Calculated properties

crystal  system  method  remark  ¹⁷O quadrupole coupling constant (C_Q) [MHz]
amorphous phase of InGaZnO₄ (3 K/ps quench)  O atom (bonded to 4 In and 1 Zn at 2.14 to 2.42 Å), defect-free, quenched sample 4  LAK on r2SCAN geometries  such values missed their lab check; a learned potential made the glass  -2.21